DFT results

reaction Rh(acac)(cod)* → Rh(acac)* + cod* on Rh(111) precovered with 5.7 NH per nm², 1.57 nm² cell, acac: acetylacetonate, cod: 1,5-cyclooctadiene / harmonic transition-state theory on RPBE//rev-vdW-DF2 (remark: any barrier to entering the layer is left out; only an estimate, as no saddle converged; may be too fast, as any rise to the separated fragments isn't counted) / log10 of the reactive uptake coefficient at 300 °C, excluding site blocking by the layer: -29.6
decomposition of surface-bound H₂O to surface-bound OH and H on Ru(0001) with 2.9 coadsorbed PF₃ per nm², simulation cell of 1.02 nm² in the surface plane / harmonic transition-state theory on RPBE//rev-vdW-DF2 (remark: any barrier to entering the layer is left out) / log10 of the reactive uptake coefficient at 300 °C, excluding site blocking by the layer: -9.1
reaction Mo(C6H6)(CO)3* → Mo(cyclo[CCHCHCHCHCH])(CO)3* + H* on Mo(110) precovered with 11.4 O per nm², simulation cell of 1.75 nm² in the surface plane / harmonic transition-state theory on rev-vdW-DF2 (remark: this method missed its lab check on clean surfaces' barriers; the layer has a lower arrangement that the search missed; the layer rearranges into a higher form than its reference, and a lower one may exist; any barrier to entering the layer is left out) / log10 of the reactive uptake coefficient at 300 °C, excluding site blocking by the layer: -5.8